trigonal CaCd2Sb2 (0001) on top of rhombohedral GeSb2Te4 (0001) / r2SCAN+rVV10 / work of separation 0.366 J m-2 / shortest interatomic distance across the interface 3.00 Å / interfacial dipole shift 0.166 eV
face-centered cubic Au (110) on top of orthorhombic YCuS2 (101), lattice match 4 / r2SCAN+rVV10 (remark: this method failed a lab check: work of separation) / work of separation 1.15 J m-2
orthorhombic Rb2P3 (111) on top of SiC (110) [F-43m] / r2SCAN+rVV10 / work of separation 0.565 J m-2 / shortest interatomic distance across the interface 2.46 Å / interfacial dipole shift -2.27 eV
P-3c1 Mg4Nb2O9(0001) on P63/mmc MoSe2(0001) / r2SCAN+rVV10 / work of separation 0.429 J m-2 / shortest interatomic distance across the interface 2.82 Å / interfacial dipole shift -0.0352 eV